According to DD-RSH-CAM, interstitial nitrogen in zinc-blende ZnS has a nearest-neighbour N–S distance, charge state +1 of 1.55 Å, a nearest-neighbour N–S distance, charge state 0 of 1.65 Å and a nearest-neighbour N–S distance, charge state -1 of 1.68 Å.